Task: estimate the r²SCAN+rVV10 result for C<sub>20</sub>H<sub>34</sub>N<sub>4</sub>O<sub>18</sub>U<sub>2</sub> [No. 2].
Answer: mean Bader charge (N) -1.08 e, mean Bader charge (H) 0.15 e, mean Bader charge (U) 3.10 e, mean Bader charge (C) 0.70 e and mean Bader charge (O) -1.18 e

Task: estimate the r²SCAN+U+rVV10 result for Rb<sub>3</sub>AgCo<sub>2</sub>Cl<sub>8</sub> [No. 164].
Answer: nearest neighbours (Co–Cl) 2.22 Å, nearest neighbours (Ag–Cl) 2.68 Å and nearest neighbours (Rb–Cl) 3.11 Å

Task: estimate the DFT-r2SCAN result for Sc<sub>3</sub>Ni<sub>4</sub>Si<sub>4</sub> [No. 71].
Answer: permittivity at 633 nm (ε1) 5.8 and permittivity at 633 nm (ε2) 20

Q: What does r²SCAN+rVV10 give for C10H11Br3N4NiO [P-1]?
A: The nearest neighbours (H–Br) is 2.25 Å and the nearest neighbours (Ni–Br) is 2.52 Å.

Q: What does DFT-r2SCAN give for Nb<sub>2</sub>Au<sub>3</sub> [No. 139]?
A: The electrons per atom (filled shells, Nb 4d) is 4.3, the band centre from the Fermi level (filled shells, Nb 4d) is -2.30 eV, the electrons per atom (filled shells, Au 5d) is 9.6 and the band centre from the Fermi level (filled shells, Au 5d) is -5.08 eV.

Q: What does DFT-HSE06 give for K<sub>2</sub>Cd<sub>2</sub>F<sub>7</sub> [No. 65]?
A: The computed gap of one spin is 6.64 eV.

Task: estimate the DFT-r2SCAN result for CaZrRh [No. 129].
Answer: volume 24.8 Å³/atom

Task: estimate the DFT-r2SCAN result for NiCu<sub>2</sub>Zn [No. 12].
Answer: permittivity at 633 nm (ε1) -9.2 and permittivity at 633 nm (ε2) 16